Calculated properties

An In atom (bonded to 5 O; 2.81 Å from the defect) at an O vacancy holding one H (charge -1; as H on metal; the missing O was bonded to 3 In and 1 Ga; nearest metals Zn at 1.4 Å, In at 1.8 Å, In at 2.3 Å, Ga at 3.0 Å and Ga at 3.5 Å) in amorphous InGaZnO$_{4}$ with a low mass density of 5.53 g cm⁻³ was studied in DFT (r2SCAN) (remark: not checked against measurements; a learned potential made the glass; metals trap two of the electrons, and in HSE06 such forms are almost never as stable as charge +1; includes a lasting rearrangement of the glass; without the cell's charged background, about 0.2 eV higher per unit of positive charge; with the core hole its sign may differ), where its initial-state In 1s binding energy relative to the average for indium in the defect-free film equals 0.06 eV and its initial-state In 1s core-level binding energy shift relative to the same atom in the defect-free structure equals -0.06 eV.